DFT results

According to harmonic transition-state theory on r2SCAN+rVV10//rev-vdW-DF2, the reaction Ru(CH3NC(CH2)NCH3)(Me-amd)* → Ru(Me-amd)* + CH3NC(CH2)NCH3* on Ru(10-11) (Me-amd: N,N'-dimethylacetamidinate) (remark: the same calculation in rev-vdW-DF2 missed its lab check on barriers; no saddle was found on the path) has a log10(k$_f$/s⁻¹) at 200 °C of -4.4, a log10(k$_f$/s⁻¹) at 300 °C of -1.0, a log10(k$_f$/s⁻¹) at 400 °C of 1.4 and a lg(k$_{rev}$/s⁻¹) at 300 °C, site-normalised, unit coverages of 0.3.
At the harmonic transition-state theory on rev-vdW-DF2 level, the reaction Ru(dmbd)* → Ru(CH3C(CH)C(CH2)CH3)* + H* on Ru/Si-terminated CsCl-type RuSi(110) (dmbd: 2,3-dimethylbutadiene) (remark: this method missed its lab check on barriers) shows a log10(k$_f$/s⁻¹) at 200 °C of 3.3, a log10(k$_f$/s⁻¹) at 300 °C of 5.0, a log10(k$_f$/s⁻¹) at 400 °C of 6.2 and a lg(k$_{rev}$/s⁻¹) at 300 °C, site-normalised, unit coverages of 8.8.
At the DD-RSH-CAM level, Rh$_{Ga}$ in ZnInGaO$_4$ (space group R3m) shows a PL FWHM (300 K, electron capture, initial charge +1) of 0.64 eV.
According to r2SCAN, K on Hf's site in monoclinic HfO2 (space group P21/c) has a no. of unpaired electrons for defect charge -1 of 0.0, a no. of unpaired electrons for defect charge -2 of 1 and a no. of unpaired electrons for defect charge -3 of 0.0.
According to one-shot HSE06 on r2SCAN+rVV10 orbitals and geometries, an m-ZrO$_2$ (-101) slab in vacuum (P21/c, 8 cation layers) (surface cell: 2 × 1, adsorbates: none) (remark: not checked against measurements; the k-mesh can miss a band edge) has an ionisation energy I (mean of top and bottom faces) of 7.47 eV, an E$_{vac}$ − E$_{CBM}$ averaged over both faces of 1.93 eV and a theoretical bandgap energy (counting any surface states) of 5.54 eV.
According to HSE06 (partly with r2SCAN force constants) + T-matrix and Boltzmann transport, Y$_{Ga}$ in beta-Ga$_2$O$_3$ (space group C2/m) (1 × 10²⁰ charge-neutral defects per cm³ on octahedral gallium sites, mean over crystal directions) (remark: the same calculation in r2SCAN missed its lab check) has a LTC at 300 K with the defect modelled solely by its mass difference ΔM of 16.1 W m-1 K-1 and a lattice thermal conductivity κ$_L$ at 300 K including only the force-constant perturbation of the defect of 14.2 W m-1 K-1.
According to ωB97M-V//r2SCAN+rVV10 with a CCSD(T) cluster correction, the reaction GeH4(g) + Cl* → H* + GeH3Cl(g) (exchange with a surface group; the two bonds swap partners) at a surface Si atom on chlorine-terminated Si(001)-2×1 surface, in-plane strain −3.0% (positive = tensile) (periodic surface cell, 2.22 nm²) (remark: not checked against measurements; includes a rearrangement after desorption) has a ΔE‡_overall, largest rise from any state to a subsequent one, desorption step included of 1.92 eV.
At the transition-state theory on HSE06-D3(BJ)//r2SCAN+rVV10 level, the reaction O-H* + HfCp(NMe2)3 → O-Hf(C5H5)(NMe2)2* + HNMe2 (HfCp(NMe2)3 = (cyclopentadienyl)tris(dimethylamido)hafnium) at a full inhibitor layer of methanesulfonic acid (bound by MeSO3H + OH* → CH3SO3* + H2O; 3.4 per nm²) on amorphous SiO$_2$ surface with an OH density of 4.1 nm⁻² (1.45 nm² supercell, gas pressure 10 Pa) (remark: not checked against measurements; from a constrained structure, not a true saddle; one patch of a glass that a learned potential made; the slab has a lower form; with estimated vibrations) shows a lg(k/s⁻¹) for the reaction starting from the adsorbed state, 250 °C of -14.1.
According to HISS, a V_O–2H complex near the a-SiO$_2$/a-InGaZnO$_4$ interface in model 2 (at a depth of 1.2 Å in amorphous InGaZnO$_4$ from interface 1) (remark: one site in one model; a metastable level in HSE06; the passivant doesn't stay bonded at the defect; includes a wider rearrangement of the stack; the same calculation in HSE06 missed its lab check) has a +3/+2 trap level above the valence band edge of amorphous InGaZnO$_4$ of 1.77 eV.
At the ωB97M-V//ωB97X-D3(BJ) level, the gas-phase dissociation SeMe(vinyl) → Se(vinyl) + CH3 (remark: not checked against measurements) shows an energy required to break the bond at T = 0 K of 2.57 eV.
At the LDA on r2SCAN geometries level, 1/6[11-2](111) slip in Pt (space group Fm-3m) (remark: not checked against measurements) shows a γ$_{usf}$ with in-plane atomic positions held fixed and relaxation along the plane normal of 345 mJ/m² and a GSFE at full slip (normal relaxation only) of 336 mJ/m².
According to RPBE + a Boltzmann size-effect model, D022 Al$_3$Nb (TiAl3 prototype, tI8, grain-boundary-free, fully diffuse surfaces, orientationally averaged) (remark: not checked against measurements; its bulk resistivity comes from a calculation that missed its lab check) has a film resistivity ρ at t = 5 nm, T = 295 K of 98.4 μΩ cm, a film resistivity ρ at t = 10 nm, T = 295 K of 66.0 μΩ cm, a film resistivity ρ at t = 20 nm, T = 295 K of 47.3 μΩ cm and a film resistivity ρ at t = 50 nm, T = 295 K of 34.5 μΩ cm.
According to rev-vdW-DF2 on r2SCAN+rVV10 geometries, the reaction B-N + NH3 → B-NH2 + H-N of one molecule with one B-N bond in amorphous SiBCN with 8 at.% H (Si$_{28}$B$_{24}$N$_{54}$C$_8$H$_{10}$ model) (at one representative 1.45 Å bond, attacked B coordinated to 2 N and 1 C, leaving N coordinated to 1 B and 2 Si at 104° and 116° to that bond) (remark: not checked against measurements; the glass is a bond-switching model; other bonds change too; this glass's gap and easiest reactions may be those of defects) has a relative energy ΔE of the reactant complex (free gas + empty glass = 0) of -1.31 eV.
According to ωB97X-D3(BJ), the gas-phase reaction SiH(CH$_3$)$_3$ + N$_2$H$_4$ → SiH(CH$_3$)$_2$(NHNH$_2$) + CH$_4$ has a Si–N internuclear separation for the new bond in the first-listed product of 1.73 angstrom, a Mayer bond index for the Si-N bond formed in the first product of 1.11, a Si Hirshfeld charge (first product) of 0.39 e, a H-C distance (new bond, second product) of 1.10 angstrom and a Mayer bond order of the new H-C bond in the second product of 1.00.
According to PBEsol ΔSCF on HSE06 geometries, an N atom (bonded to 3 Si at 1.71 to 1.84 Å; 5.7 Å into the amorphous Si3N4 from the interface at the Ga face (0001) of GaN) in a stack of Si$_3$N$_4$ on polar GaN surfaces (remark: atoms' shifts narrowly missed their lab check; one small model of the interface; includes this model's interface dipole) has a N 1s core-level shift with respect to the mean binding energy in the GaN interior of 0.14 eV, an initial-state component of the nitrogen 1s chemical shift from the mean peak position inside the GaN of -0.57 eV and a core-hole screening contribution to the N 1s shift with respect to the average line in the interior of the GaN of 0.71 eV.
According to HSE06, an O vacancy (charge +1; the missing O was bonded to 2 Ga and 1 Zn; nearest metals Ga at 1.8 Å, Zn at 2.0 Å, Ga at 2.7 Å, Ga at 3.2 Å and Ga at 3.7 Å) in amorphous Ga-Zn-O with Ga:Zn = 5:1 (remark: not checked against measurements; a learned potential made the glass) has an E(q) − [E(q+1) + E(q−1)]/2 (positive means charge state q is never stable) of 0.37 eV.
According to scalar-relativistic Hartree-Fock, a single gas-phase pair of neutral Ni and Ta atoms (most stable electronic state found within the spin-unrestricted approach) (remark: unlike r2SCAN's) has a net unpaired electron count at an internuclear distance of 1.3 Å of 1, a net unpaired electron count at an internuclear distance of 1.6 Å of 1 and a net unpaired electron count at an internuclear distance of 2 Å of 1.
According to r2SCAN+rVV10, the reaction [C4H10O3Si]H* + MoCl5 → [C4H10O3Si]MoCl4* + HCl at a full inhibitor layer of butyltrihydroxysilane (bound by Si(nBu)(OH)3 → SiC4H11O3* + ½ H2; 5.6 per nm²) on bare TiN(100) (1.78 nm² cell) (remark: not checked against measurements; from a constrained structure, not a true saddle; the adsorbed precursor is ionized, so this holds only at about one per cell) has an E$_a$ from the adsorbed state of 5.17 eV.
According to HSE06, the V$_{Ga}$–As$_{Ga}$ complex in GaAs (energetically preferred configuration in each charge state) has a relaxation volume in charge state 0 of -12.8 Å3, a min. slope of formation energy vs. (001) biaxial tensile strain across orientational variants of the defect, charge 0 of 60 meV/%, a biaxial strain coefficient of the defect formation energy ((001) plane, tensile positive), highest value over all orientations, charge state 0 of 70 meV/%, a strain derivative of the defect formation energy for uniaxial stress along [110] (tensile strain positive), charge state 0, minimum over defect orientations of 6 meV/% and a strain derivative of the defect formation energy for uniaxial stress along [110] (tensile strain positive), charge state 0, maximum over defect orientations of 56 meV/%.
According to rev-vdW-DF2, the cyclo-C(CH$_2$CH$_3$)CH$_2$CH$_2$CH$_2$CH adsorption structure on Ir(111) has a shortest C–Ir bond length between adsorbate and surface of 2.14 angstrom and a longest C–C bond in the adsorbed species of 1.55 angstrom.
According to HSE06, a vacancy of N next to interstitial H in wurtzite AlN (space group P63mc) (charge -1, spin 1/2, about C1 symmetry, nucleus: N with 4 Al at 1.87 to 1.90 Å, 1.9 Å from the atom with the most spin) has a p-orbital spin population in the atom's PAW sphere of 0.031 electrons.
At the harmonic transition-state theory on r2SCAN+rVV10//rev-vdW-DF2 level, the reaction CH3CO* → CH2CO* + H* on Rh(111) (remark: the same calculation in rev-vdW-DF2 missed its lab check on barriers; the slab's lower magnetic state isn't used) shows a log10(k$_f$/s⁻¹) at 200 °C of 6.3, a log10(k$_f$/s⁻¹) at 300 °C of 7.3, a log10(k$_f$/s⁻¹) at 400 °C of 8.0 and a lg(k$_{rev}$/s⁻¹) at 300 °C, site-normalised, unit coverages of 7.5.
According to r2SCAN ΔSCF on r2SCAN+rVV10 geometries, an F atom (bonded to C; one of 3 alike) of intact adsorbed CF3 on clean (111) surface of copper (θ = 1.14 nm⁻²) (remark: its lab check passed, but had no case like this) has a BE(F 1s) relative to the Fermi edge with single-line experimental calibration of 685.86 eV.
At the HSE06 level, the O$_{i}$–N$_{i}$ complex in 4H-SiC (energetically preferred configuration in each charge state) (remark: not checked against measurements) shows a change in defect formation energy at -1.5% volumetric strain under hydrostatic deformation, charge state +1, Fermi level at the VBM of 384 meV, a change in defect formation energy at +1.5% volumetric strain under hydrostatic deformation, charge state +1, Fermi level at the VBM of -372 meV, an E$_{form}$(ε$_{biax}$ = -2%) − E$_{form}$(ε$_{biax}$ = 0), (001) plane, q = +1, E$_F$ = E$_V$ of 567 meV, an E$_{form}$(ε$_{biax}$ = +2%) − E$_{form}$(ε$_{biax}$ = 0), (001) plane, q = +1, E$_F$ = E$_V$ of -371 meV, a strain-induced shift in formation energy for the lowest-energy defect orientation, uniaxial stress along [100], -1% strain, q = +1, E$_F$ = E$_{VBM}$ of 73 meV and a strain-induced shift in formation energy for the lowest-energy defect orientation, uniaxial stress along [100], +1% strain, q = +1, E$_F$ = E$_{VBM}$ of -103 meV.
According to PBE0-D3(BJ)/SMD//B3LYP-D4, In-As bond breaking by HF(aq) in InAs modeled as an In(OH)$_2$(H$_2$O)-AsH$_2$ cluster (3 extra explicit H2O, [etchant] = 1 M, incoming ligand coordinates to the metal first) (remark: this method missed its lab check; the change with temperature is unreliable; the metal has fewer neighbors than in many solids, so may react far more easily than its film; the metal may hold too few waters; ωB97M-V's barriers on metals are below measured ones) has a decadic logarithm of the Eyring–Polanyi rate per bond in s⁻¹ at 80 °C with etchant at 1 mol dm⁻³ of -1.2.
According to PBEsol ΔSCF on r2SCAN+rVV10 geometries, a C atom (bonded to 2 H and 2 C; one of 2 alike) of intact adsorbed BuSH on pristine RuAl (110) facet (θ = 1.00 nm⁻²) (remark: not checked against measurements; at best metastable, as a reacted form is lower; the hole is probably overscreened in this small cell; a charge-transfer final state, so the main line may lie higher) has a core-level C 1s binding-energy shift (relative to C bonded to 2 H and 2 C in gaseous BuSH, 1.52 and 1.53 Å from its heavy neighbours, after adding the adsorbate-free surface's work function) of -0.56 eV.
According to r2SCAN on r2SCAN+rVV10 geometries, a C atom (bonded to 3 H and Ga; C-Ga 1.98 Å) of intact adsorbed GaMe3 on bare alpha-Al$_2$O$_3$ (0001) (θ = 0.73 nm⁻²) (remark: at best metastable, as a reacted form is lower) has an atoms-in-molecules (AIM) charge on C in the ground state of -0.43 e, a final-state partial charge on C from Bader analysis, including the charge of the core hole of -1.23 e and a Bader electrons gained by the adsorbate upon core-hole creation (overestimates the charge transfer) of 0.14.
According to r2SCAN on r2SCAN+rVV10 geometries, reacted InMe3 (split into C2H6In (on Si and Ti) and CH3 (on Si)) on bare TiSi$_2$ (001) substrate (C54 phase) (θ = 0.64 nm⁻²) (remark: the thin slab distorts; the surface is metastable, as it has a lower form; other products may be lower) has a work function Φ of the adsorbate/substrate system of 3.62 eV.
According to r2SCAN + a Boltzmann size-effect model, LaPd (space group Cmcm) ((101) top surface, current along [10-1], single crystal with fully diffuse surfaces) (remark: not checked against measurements; its bulk resistivity comes from a calculation that missed its lab check) has a film resistivity ρ at t = 5 nm, T = 295 K of 34.0 μΩ cm, a film resistivity ρ at t = 10 nm, T = 295 K of 26.7 μΩ cm and a film resistivity ρ at t = 20 nm, T = 295 K of 23.0 μΩ cm.
At the r2SCAN-D4//ωB97X-D3(BJ) level, dissociative ionization of gaseous Ru(CO)$_2$(N$_2$) by electron impact to give Ru(CO)(N$_2$) + CO⁺ + 2 e⁻ (remark: not checked against measurements) shows a thermodynamic threshold energy at 0 K of 15.81 eV.
At the r2SCAN level, an O atom (bonded to 4 In; 3.08 Å from the defect) at interstitial H (charge -1; as H on metal; nearest metals Zn at 1.7 Å, In at 1.8 Å, Zn at 2.5 Å, In at 2.8 Å and Zn at 3.3 Å) in amorphous In-Zn-O with In:Zn = 1:1 (remark: not checked against measurements; a learned potential made the glass; usually not the lowest form at this charge; without the cell's charged background, about 0.2 eV higher per unit of positive charge; with the core hole its sign may differ) shows an O 1s XPS binding energy shift (initial-state approximation) referenced to the mean of all O sites in the defect-free film of 0.30 eV and a change in the atom's initial-state O 1s binding energy on introducing the defect of -0.28 eV.
According to transition-state theory on optB88-vdW//r2SCAN+rVV10, the reaction SiMe3(NMe2) → SiMe3* + NMe2* (with further changes of bonds; SiMe3(NMe2) = (dimethylamino)trimethylsilane) on Co(0001) with 1 ML of H in fcc hollow sites (0.84 nm² supercell, gas pressure 10 Pa) (remark: r2SCAN+rVV10 missed its lab check on sticking probabilities; a product has no bond to the surface, and might desorb; another reaction may be faster; other bonds change too; the product can fall back, so it assumes a further step that takes 1 s; with estimated vibrations) has a log10 of the net rate per site in s⁻¹ at 150 °C, for this reaction in the absence of competing ones of -27.3, a log10 of the net rate per site in s⁻¹ at 250 °C, for this reaction in the absence of competing ones of -24.6, a log10 of the net rate per site in s⁻¹ at 350 °C, for this reaction in the absence of competing ones of -22.8 and a log10 of the net rate per site in s⁻¹ at 450 °C, for this reaction in the absence of competing ones of -21.4.